Computed values

## bare Cu(111) versus methylated amorphous SiO2 (SiOCH model) with 2.8 Si-CH3 per nm² and 1.4 OH per nm², initial uptake of (cyclopentadienyl)trimethoxohafnium with no inhibitor, precursor at 10 Pa
transition-state theory on rev-vdW-DF2//r2SCAN+rVV10 (no better than guessing on published processes) results
remark: this method missed its lab check on sticking probabilities; first steps on ideal surfaces, not a film's selectivity; one patch of a glass that a learned potential made; the slab may have a lower form; this approach missed its lab check on selectivity
log10 of the uptake selectivity for Cu(111) over SiOCH (ratio of rates) at 150 °C: -6.8
log10 of the uptake selectivity for Cu(111) over SiOCH (ratio of rates) at 250 °C: -5.5